Calculated properties

Q: What does GGA-PBEsol give for Al4Pt3Ru (space group P4/mmm, no. 123) (remark: without LO-TO splitting)?
A: The highest phonon wavenumber at q = 0 (without LO–TO splitting) is 379 cm-1.

Task: estimate the GGA-PBEsol result for K2PbCd2Te4 (space group C2/m) (-1% uniaxial strain along [100]).
Answer: computed lowest direct band-gap energy E_dir 1.480 eV

Q: What does LDA give for BiInTi6 (space group Pm-3, no. 200)?
A: The D(E) averaged from about 0.2 eV below to about 0.2 eV above E_F is 1.702 states/eV per atom.

Q: What does MACE-MPA-0+D3(BJ) (machine-learned potential) give for MoLiRbO4 (space group P31c, no. 159) (+0.5% biaxial strain in the (0001) plane)?
A: The strain energy per atom is 0.166 meV/atom and the mean biaxial stress (tension positive) is 0.290 GPa.

Task: estimate the r²SCAN result for FeIr5 (space group Pm, no. 6) (at 4 GPa).
Answer: D(E) averaged from about 0.2 eV below to about 0.2 eV above E_F 0.878 states/eV per atom, spin polarization near the Fermi level 13.94 % and max. atomic spin moment m_s 3.048 μ_B

Task: estimate the GGA-PBEsol result for Ga2Pt5Sc (space group I4/mmm, no. 139).
Answer: formation energy -0.84 eV atom⁻¹

Q: What does LDA give for NiGe (space group I4/mmm, no. 139)?
A: The computed band gap is 0.00 eV.

Task: estimate the HISS result for C48H26N20 (space group P-1) (remark: doubtful: the gap is so narrow that the bands may be crossed or inverted).
Answer: computed band gap 0.10 eV

Q: What does HSE give for Ta2Ge (space group I4/mmm) (on the lattice of Ta2Sn)?
A: The B_0 is 124 GPa.

Q: What does GGA-PBEsol give for Li4PtO4 (space group I4/m) (remark: without LO-TO splitting)?
A: The highest phonon wavenumber at q = 0 (without LO–TO splitting) is 658 cm-1.

Q: What does r²SCAN give for Cd3Pb2SeTe4 (space group I4mm, no. 107) (at 4.5 GPa)?
A: The D(E) averaged from about 0.2 eV below to about 0.2 eV above E_F is 0.162 states/eV per atom.

Q: What does r²SCAN give for Co7Al2Ru3 (space group P3m1, no. 156)?
A: The D(E) averaged from about 0.4 eV below to about 0.4 eV above E_F is 0.903 states/eV per atom, the spin polarization near the Fermi level is -30.96 % and the max. atomic spin moment m_s is 1.913 μ_B.

Q: What does OFR2 give for Ir3UB2 (space group P6/mmm, no. 191) (+1% uniaxial strain along [0001])?
A: The computed band gap is 0.00 eV.
When unstrained Ir3UB2 (phase not stated) is measured, the band gap is 0 eV (a metal, no gap).

Q: What does r²SCAN give for SiIn (space group I-4m2)?
A: The formation energy is 0.45 eV atom⁻¹.

Task: estimate the GGA-PBEsol result for CoNi2Mn (space group I4/mmm, no. 139).
Answer: B_0 200 GPa

Task: estimate the GGA-PBEsol result for FeRb2Se2O6 (space group R-3m, no. 166).
Answer: B_0 56 GPa

Q: What does GGA-PBEsol give for WGaInO6 (space group P-31c, no. 163) (-0.5% uniaxial strain along [0001])?
A: The strain energy per atom is 0.175 meV/atom and the uniaxial stress (+ tensile, − compressive) is -0.734 GPa.

Q: What does optB86b-vdW give for Pt (space group R-3m)?
A: The D(E) averaged from about 0.2 eV below to about 0.2 eV above E_F is 1.886 states/eV per atom and the Fermi-surface average of v_F is 3.432 10⁵ m/s.

Q: What does r²SCAN give for IrRb2Cl2Br4 (space group I4/mmm, no. 139)?
A: The theoretical density is 4.586 g/cc, the average nearest-neighbor distance is 2.694 Å, the lattice parameter a is 7.282 Å, the cell length c is 10.29 Å and the average nearest-neighbor distance at the 12-coordinate Rb site is 3.643 Å.

Task: estimate the r2SCAN+D3(BJ) result for CH4N2Se (space group P21212, no. 18) (at 2 GPa).
Answer: reciprocal of the direction-averaged inverse hole effective mass 0.983 m₀

Task: estimate the GGA-PBEsol result for La3FeAl2O9 (space group Cmmm).
Answer: total magnetic moment per atom 0.08 μB per atom

Task: estimate the HSE result for Sr6IrO (space group P-31m).
Answer: computed band gap 0.00 eV

Q: What does LDA give for TiSe2 (space group R-3m, no. 166) (remark: doubtful: it includes the strain energy of another functional's geometry)?
A: The formation energy is -1.12 eV atom⁻¹.

Q: What does optB88-vdW give for PdRhTi6 (space group Pm-3, no. 200) (remark: doubtful: the average over energy may be far from the value at the Fermi level itself, and can even change the other way)?
A: The D(E) averaged from about 0.2 eV below to about 0.2 eV above E_F is 1.483 states/eV per atom.